{"formula": "(101) face of α-cristobalite (SiO2) bearing 4.9 single silanols (≡Si–OH) per square nanometre", "case": "reaction O-AlMe(OiPr)* + N2O → O-Al(OMe)(OiPr)* + N2 (oxidant's insertion; following O-H* + AlMe2(OiPr) → O-AlMe(OiPr)* + CH4; the grafted Al is bonded to one O and one OH of the surface), 1.63 nm² supercell", "xc": "r²SCAN+rVV10", "zero-point correction to the activation barrier (from the adsorbed state) [eV]": -0.07, "zero-point correction to the transition-state energy (relative to the separated reactants) [eV]": -0.05, "zero-point correction to the adsorption energy before reaction [eV]": 0.02, "zero-point correction to the reaction energy (from the separated reactants to the separated products) [eV]": 0.02}
{"formula": "Ge(111) surface with each topmost Ge atom bonded to one H atom", "case": "etch step (*Ge)GeH(OH)2 + HF(g) + H2O(g) → *GeH + GeHF(OH)2(g) + H2O(g) (HF breaking the last Ge-Ge back bond, with H2O as the proton's relay), 1.25 nm² surface cell", "xc": "r²SCAN+rVV10", "zero-point correction to the activation barrier (from the adsorbed state) [eV]": -0.04, "zero-point correction to the transition-state energy (relative to the separated reactants) [eV]": 0.16, "zero-point correction to the co-adsorption energy of both molecules before reaction [eV]": 0.21, "zero-point correction to the reaction energy (from the separated reactants to the separated products) [eV]": -0.01}
{"formula": "Si(100)-(2×1):H with one H per dimer atom", "case": "etch step (*Si)2(*SiH)SiH + CF3(g) → (*Si)2(*SiH)Si• + CHF3(g) (CF3• taking H), 1.18 nm² surface cell", "xc": "r²SCAN+rVV10", "zero-point correction to the activation barrier (from the adsorbed state) [eV]": -0.05, "zero-point correction to the transition-state energy (relative to the separated reactants) [eV]": -0.05, "zero-point correction to the adsorption energy before reaction [eV]": 0.01, "zero-point correction to the reaction energy (from the separated reactants to the separated products) [eV]": 0.14}
{"formula": "amorphous Al2O3 film surface carrying 7.2 fluorine atoms per nm²", "case": "ligand transfer F* + Ga(NMe2)3 → NMe2* + GaF(NMe2)2, which hands NMe2 to a top Al atom (originally bonded to 2 O and 2 F), 1.11 nm² surface cell", "xc": "r²SCAN+rVV10", "remark": "one patch of a glass that a learned potential made; the surface is metastable, as it has a lower form", "zero-point correction to the activation barrier (from the adsorbed state) [eV]": 0.02, "zero-point correction to the transition-state energy (relative to the separated reactants) [eV]": 0.03, "zero-point correction to the adsorption energy before reaction [eV]": 0, "zero-point correction to the reaction energy (from the separated reactants to the separated products) [eV]": 0.00}
{"formula": "β-Si3N4(0001) with 6.0 NH2 and 6.0 NH per nm²", "case": "reaction Ta-N-H* + TiCl4 → Ta-N-TiCl3* + HCl (next cycle's ligand exchange; following N-H* + TaCl5 → N-TaCl4* + HCl and then N-TaCl4* + NH3 → N-TaCl3(NH2)* + HCl and then N-TaCl3(NH2)* + NH3 → N-TaCl2(NH2)2* + HCl and then N-TaCl2(NH2)2* + NH3 → N-TaCl(NH2)3* + HCl and then N-TaCl(NH2)3* + NH3 → N-Ta(NH2)4* + HCl; the grafted Ta is bonded to one NH of the surface), 1.50 nm² cell", "xc": "r²SCAN+rVV10", "remark": "the saddle covers only a later part of the step", "zero-point correction to the activation barrier (from the start of the path) [eV]": -0.20, "zero-point correction to the transition-state energy (relative to the separated reactants) [eV]": -0.10}
{"formula": "(2×1)-reconstructed Si0.5Ge0.5(100) surface with each dimer atom terminated by one hydrogen atom", "case": "etch step (*Ge)2(*SiH)Ge• + IF5(g) → (*Ge)2(*SiH)GeF + IF4(g) (the dangling bond taking F from IF5), 1.22 nm² surface cell", "xc": "r²SCAN+rVV10", "remark": "one random arrangement of the alloy", "zero-point correction to the activation barrier (from the adsorbed state) [eV]": -0.06, "zero-point correction to the transition-state energy (relative to the separated reactants) [eV]": -0.05, "zero-point correction to the adsorption energy before reaction [eV]": 0.01}